crystal	symmetry	case	theory	remark	result
InGaAl2N4	P-6m2, No. 187	-	PBE+D3(BJ)-ATM	-	directionally averaged hole effective mass (harmonic mean) 0.607 m0
CoAgCu2Al6	P3m1, No. 156	+0.8% uniaxial deformation along [0001]	DFT-PBEsol	-	lattice parameter a 4.132 angstrom; unit-cell parameter c 10.10 angstrom; density 5.069 g/cm3; mean nearest-neighbour distance 2.433 angstrom; shortest Cu–neighbor distance in the first coordination shell 2.435 angstrom; maximum first-shell bond length around copper 2.875 angstrom
TiMo	Pm-3m	on the lattice of WMo	DFT-PBEsol	-	theoretical Eg 0.00 eV
ScSr2TaO6	Pmm2, No. 25	-	DFT-PBE	-	average volume per atom 13.7 Å³ per atom
ordered In0.5Al0.5Sb	R3m, No. 160	+2.25% shear deformation between [11-20] and [0001]	DFT-PBE	without LO-TO splitting	maximum zone-center phonon frequency (no LO-TO splitting) 298 1/cm
Ti4C3	R3m, No. 160	+1% uniaxial deformation along [0001]	MACE-MPA-0 (machine-learned potential)	-	strain energy per atom 0.924 meV atom⁻¹; σ_uniaxial (tensile > 0) 2.510 GPa
V4CN3	P3m1, No. 156	-1.5% uniaxial deformation along [11-20]	DFT-PBE	-	average volume per atom 10.9 Å³ per atom
Pb2BiNbO6	Amm2, No. 38	-1% (010) biaxial strain	DFT-PBE	-	directionally averaged hole effective mass (harmonic mean) 0.731 m0; strain energy per atom 0.837 meV atom⁻¹; average of the two in-plane principal stresses (tension taken as positive) -0.742 GPa